Q: What does r2SCAN give for VZn₂Al₈ (space group C2/m)?
A: The net magnetization is 0.00 Bohr magnetons per atom.

Task: estimate the r2SCAN+rVV10 result for Rb3CdBr5 (space group I4/mcm).
Answer: average Bader charge of Rb 0.85 e, average Bader charge of Cd 1.00 e and average Bader charge of Br -0.71 e